At the r²SCAN level, rhombohedral InZrB (R-3m) (treated as non-magnetic) shows a ΔH_f of -0.65 eV/atom.

According to r2SCAN+rVV10, CsZn3I7 (P3m1) has a ΔH_f of -0.85 eV/atom.

At the r²SCAN level, cubic Cu2Ni6Tm3 (Im-3m) shows a ΔH_f of -0.39 eV/atom.

At the r2SCAN+rVV10 level, monoclinic Pt2AgSeS2 (C2/m) shows a ΔH_f of -0.39 eV/atom.

At the r2SCAN+rVV10 level, Sc5GeTe4 (I4/m) shows a ΔH_f of -1.29 eV/atom.

According to r²SCAN, Ag2Al (Cmcm) has a ΔH_f of -0.05 eV/atom.

At the r²SCAN level, hexagonal Pb6Au2Ni (P-62m) shows a ΔH_f of 0.00 eV/atom.

At the r²SCAN level, tetragonal GaFe4B4 (P-4m2) shows a ΔH_f of -0.19 eV/atom.

According to r²SCAN, trigonal Sn5Ga4Hf12B12 (P321) has a ΔH_f of -0.73 eV/atom.

At the r2SCAN+rVV10 level, MnSe (P63mc) shows a ΔH_f of -0.90 eV/atom. In the lab, MnSe (Fm-3m) shows a formation enthalpy of -154.81 kJ/mol, or -0.80224 eV/atom.

According to r²SCAN, NaAg3O4 (Pm-3n) has a ΔH_f of -0.53 eV/atom.

According to r²SCAN, Ta5Ga2Sn (Fmmm) has a ΔH_f of -0.24 eV/atom.

At the r2SCAN+rVV10 level, orthorhombic Cd4Cs5As2Te2I3 (Pmmm) shows a ΔH_f of -1.07 eV/atom.

At the r2SCAN+U level, monoclinic Ni12Mg11CuO24 (Cm) shows a ΔH_f of -2.05 eV/atom.

According to HSE06+D3, NaLiCdSiSe4 (Pc) has a ΔH_f of -0.90 eV/atom.

According to r²SCAN, Ba3Hf5O13 (I-4m2) has a ΔH_f of -3.65 eV/atom.

At the r2SCAN+rVV10 level, trigonal MnPo2 (P-3m1) shows a ΔH_f of -0.23 eV/atom.

According to r²SCAN, orthorhombic CdMg2As2 (Pcca) (treated as non-magnetic) has a ΔH_f of -0.58 eV/atom.

At the r2SCAN0 level, Ba24HgZr5O36 (P-3) shows a ΔH_f of -2.94 eV/atom.

At the r²SCAN level, tetragonal CuPd2Mg (P4/mmm) shows a ΔH_f of -0.48 eV/atom.

According to r2SCAN+rVV10, rhombohedral ScAg3Sb2S6 (R-3) has a ΔH_f of -0.58 eV/atom.

At the r²SCAN level, orthorhombic Rh2NaB2 (Fddd) shows a ΔH_f of -0.35 eV/atom.

At the r²SCAN level, RePt (P-3m1) shows a ΔH_f of -0.13 eV/atom.

According to r²SCAN, tetragonal Ti36AlN40 (P-4) has a ΔH_f of -1.88 eV/atom.